Calculated properties

When gaseous TeO2F (name: fluorodioxotellurium) is calculated with binary-encounter-Bethe (BEB) theory on G0W0 levels//ωB97X-D3(BJ) (remark: not checked against measurements), the electron-impact ionization rate constant (Maxwellian EEDF, Te = 2 eV) is 8.8e-17 m³/s, the electron-impact ionization rate constant (Maxwellian EEDF, Te = 3 eV) is 9.4e-16 m³/s, the electron-impact ionization rate constant (Maxwellian EEDF, Te = 5 eV) is 7.6e-15 m³/s and the electron-impact ionization rate constant (Maxwellian EEDF, Te = 10 eV) is 4.6e-14 m³/s.

We ran binary-encounter-Bethe (BEB) theory on G0W0 levels//ωB97X-D3(BJ) on gaseous SnFI2 (name: fluorodiiodotin) (remark: not checked against measurements) and found that its electron-impact ionization rate constant (Maxwellian EEDF, Te = 2 eV) is 7.1e-16 m³/s, its electron-impact ionization rate constant (Maxwellian EEDF, Te = 3 eV) is 5.3e-15 m³/s, its electron-impact ionization rate constant (Maxwellian EEDF, Te = 5 eV) is 3e-14 m³/s and its electron-impact ionization rate constant (Maxwellian EEDF, Te = 10 eV) is 1.3e-13 m³/s.

We ran binary-encounter-Bethe (BEB) theory on G0W0 levels//ωB97X-D3(BJ) on gaseous PdCp (name: (cyclopentadienyl)palladium) (remark: not checked against measurements; a structure keeps a stray imaginary mode) and found that its electron-impact ionization rate constant (Maxwellian EEDF, Te = 2 eV) is 1.6e-15 m³/s, its electron-impact ionization rate constant (Maxwellian EEDF, Te = 3 eV) is 8.4e-15 m³/s, its electron-impact ionization rate constant (Maxwellian EEDF, Te = 5 eV) is 4e-14 m³/s and its electron-impact ionization rate constant (Maxwellian EEDF, Te = 10 eV) is 1.7e-13 m³/s.

When gaseous MoO2FCl (name: chlorofluorodioxomolybdenum) is calculated with binary-encounter-Bethe (BEB) theory on G0W0 levels//ωB97X-D3(BJ) (remark: not checked against measurements), the electron-impact ionization rate constant (Maxwellian EEDF, Te = 2 eV) is 8.5e-17 m³/s, the electron-impact ionization rate constant (Maxwellian EEDF, Te = 3 eV) is 1.1e-15 m³/s, the electron-impact ionization rate constant (Maxwellian EEDF, Te = 5 eV) is 9.4e-15 m³/s and the electron-impact ionization rate constant (Maxwellian EEDF, Te = 10 eV) is 6e-14 m³/s.

When gaseous CoBr(CO)3 (name: bromotricarbonylcobalt) is calculated with binary-encounter-Bethe (BEB) theory on G0W0 levels//ωB97X-D3(BJ) (remark: not checked against measurements; a ground state's spin is unsure), the electron-impact ionization rate constant (Maxwellian EEDF, Te = 2 eV) is 5.3e-16 m³/s, the electron-impact ionization rate constant (Maxwellian EEDF, Te = 3 eV) is 3.6e-15 m³/s, the electron-impact ionization rate constant (Maxwellian EEDF, Te = 5 eV) is 2.1e-14 m³/s and the electron-impact ionization rate constant (Maxwellian EEDF, Te = 10 eV) is 1e-13 m³/s.

When gaseous AuMe3 (name: trimethylgold) is calculated with binary-encounter-Bethe (BEB) theory on G0W0 levels//ωB97X-D3(BJ) (remark: not checked against measurements), the electron-impact ionization rate constant (Maxwellian EEDF, Te = 2 eV) is 5.4e-16 m³/s, the electron-impact ionization rate constant (Maxwellian EEDF, Te = 3 eV) is 4e-15 m³/s, the electron-impact ionization rate constant (Maxwellian EEDF, Te = 5 eV) is 2.5e-14 m³/s and the electron-impact ionization rate constant (Maxwellian EEDF, Te = 10 eV) is 1.2e-13 m³/s.

When gaseous Co(NH2)(iPr-amd) (name: amido(N,N'-diisopropylacetamidinato)cobalt) is calculated with binary-encounter-Bethe (BEB) theory on G0W0 levels//ωB97X-D3(BJ) (remark: not checked against measurements), the electron-impact ionization rate constant (Maxwellian EEDF, Te = 2 eV) is 1.1e-15 m³/s, the electron-impact ionization rate constant (Maxwellian EEDF, Te = 3 eV) is 7.6e-15 m³/s, the electron-impact ionization rate constant (Maxwellian EEDF, Te = 5 eV) is 4.5e-14 m³/s and the electron-impact ionization rate constant (Maxwellian EEDF, Te = 10 eV) is 2.3e-13 m³/s.

When gaseous MoO2H(iPr-amd) (name: (N,N'-diisopropylacetamidinato)hydridodioxomolybdenum) is calculated with binary-encounter-Bethe (BEB) theory on G0W0 levels//ωB97X-D3(BJ) (remark: not checked against measurements), the electron-impact ionization rate constant (Maxwellian EEDF, Te = 2 eV) is 6.7e-16 m³/s, the electron-impact ionization rate constant (Maxwellian EEDF, Te = 3 eV) is 5.8e-15 m³/s, the electron-impact ionization rate constant (Maxwellian EEDF, Te = 5 eV) is 4.1e-14 m³/s and the electron-impact ionization rate constant (Maxwellian EEDF, Te = 10 eV) is 2.2e-13 m³/s.

When gaseous CoCp(NH3) (name: ammine(cyclopentadienyl)cobalt) is calculated with binary-encounter-Bethe (BEB) theory on Hartree-Fock orbitals with an ωB97M-V threshold (remark: not checked against measurements), the electron-impact ionization rate constant (Maxwellian EEDF, Te = 2 eV) is 1.6e-15 m³/s and the electron-impact ionization rate constant (Maxwellian EEDF, Te = 3 eV) is 7.5e-15 m³/s.

We ran binary-encounter-Bethe (BEB) theory on G0W0 levels//ωB97X-D3(BJ) on gaseous RhBr(CO) (name: bromo(carbonyl)rhodium) (remark: not checked against measurements) and found that its electron-impact ionization rate constant (Maxwellian EEDF, Te = 2 eV) is 5.9e-16 m³/s, its electron-impact ionization rate constant (Maxwellian EEDF, Te = 3 eV) is 4.1e-15 m³/s, its electron-impact ionization rate constant (Maxwellian EEDF, Te = 5 eV) is 2.3e-14 m³/s and its electron-impact ionization rate constant (Maxwellian EEDF, Te = 10 eV) is 1e-13 m³/s.

When gaseous BeF2 (name: beryllium difluoride) is calculated with binary-encounter-Bethe (BEB) theory on G0W0 levels//ωB97X-D3(BJ) (remark: not checked against measurements), the electron-impact ionization rate constant (Maxwellian EEDF, Te = 2 eV) is 8.2e-18 m³/s, the electron-impact ionization rate constant (Maxwellian EEDF, Te = 3 eV) is 1.6e-16 m³/s, the electron-impact ionization rate constant (Maxwellian EEDF, Te = 5 eV) is 2e-15 m³/s and the electron-impact ionization rate constant (Maxwellian EEDF, Te = 10 eV) is 1.6e-14 m³/s.